First-principles data

compound; symmetry; system; method; result
Tl4In8SnSi2Te19; C2; temperature: 300; Boltzmann equation in r²SCAN+rVV10; "lattice thermal conductivity (κxx + κyy + κzz)/3 at 300 K (r2SCAN, BTE) 0.26 W/m-K; lowest principal lattice thermal conductivity at 300 K from the phonon Boltzmann equation with r2SCAN force constants 0.22 W/m-K; κL,max/κL,min at 300 K (r2SCAN, BTE) 1.47; mean relative phonon linewidth at 300 K (dispersion-corrected r2SCAN) 4.1 %; coherence fraction κC/(κP + κC) at 300 K in vdW-corrected r2SCAN 43 %"
ZnPdO2; P4_2/mmc; temperature: 300; Boltzmann equation in r²SCAN; "lattice thermal conductivity (κxx + κyy + κzz)/3 at 300 K (r2SCAN, BTE) 33.98 W/m-K; lowest principal lattice thermal conductivity at 300 K from the phonon Boltzmann equation with r2SCAN force constants 18.02 W/m-K; κL,max/κL,min at 300 K (r2SCAN, BTE) 2.33; average frequency-normalised phonon linewidth at 300 K (Boltzmann transport, r2SCAN) 0.59 %; ratio of coherence conductivity κc to total lattice thermal conductivity κL at 300 K (BTE with the r2SCAN functional) 0.64 %"
LiBeAlO3; R3m; temperature: 300, grain: 20; Boltzmann equation in r²SCAN; "lattice thermal conductivity (κxx + κyy + κzz)/3 at 300 K (r2SCAN, BTE) 29.26 W/m-K; lowest principal lattice thermal conductivity at 300 K from the phonon Boltzmann equation with r2SCAN force constants 9.88 W/m-K; κL,max/κL,min at 300 K (r2SCAN, BTE) 3.94; average frequency-normalised phonon linewidth at 300 K (Boltzmann transport, r2SCAN) 0.89 %; ratio of coherence conductivity κc to total lattice thermal conductivity κL at 300 K (BTE with the r2SCAN functional) 1.15 %; r²SCAN κl,avg at T = 300 K and grain size d = 20 nm 14.4 W/m-K"
MgZn2N2; P-3m1; -; Boltzmann equation in r²SCAN; "lattice thermal conductivity (κxx + κyy + κzz)/3 at 300 K (r2SCAN, BTE) 3.66 W/m-K; lowest principal lattice thermal conductivity at 300 K from the phonon Boltzmann equation with r2SCAN force constants 3.60 W/m-K; κL,max/κL,min at 300 K (r2SCAN, BTE) 1.05; average frequency-normalised phonon linewidth at 300 K (Boltzmann transport, r2SCAN) 7.86 %; ratio of coherence conductivity κc to total lattice thermal conductivity κL at 300 K (BTE with the r2SCAN functional) 13.98 %"